asymmetric Σ23 high-angle grain boundary of bcc Mo, (5 -14 3)/(-5 -13 6), 40.5°, hosting an O interstitial, site 2 of 86, sorted from most to least stable with an ML potential, 0.66 solute atoms nm⁻²
functional: r2SCAN
remark: not checked against measurements
segregation energy from its most stable site in bulk Mo (negative if bound): -2.63 eV